Calculated properties

V_O near the a-ZrO$_{2}$/a-Al$_{2}$O$_{3}$ interface, in the amorphous Al$_{2}$O$_{3}$, 0.1 Å away from interface 1 | HSE06 (remark: one site in one model; includes a wider rearrangement of the stack; a lower structure may be missing; this method missed its lab check) | (+2/0) charge transition level above the VBM of amorphous ZrO$_{2}$ 4.10 eV
interstitial O near the a-ZrO$_{2}$/a-SiO$_{2}$ interface, on the amorphous ZrO$_{2}$ side of interface 1 at 0.4 Å, 1 O + 1 Zr neighbours in the +2 state and 1 Si + 1 Zr in the -2 state | r2SCAN (remark: one site in one model; a metastable level in HSE06; the glass itself may hold the carrier; includes a wider rearrangement of the stack; not converged with the cell's size; the same calculation in HSE06 missed its lab check) | (+1/-2) charge transition level above the VBM of amorphous ZrO$_{2}$ 0.59 eV | (0/-1) charge transition level above the VBM of amorphous ZrO$_{2}$ 0.70 eV | (-1/-2) charge transition level above the VBM of amorphous ZrO$_{2}$ 0.46 eV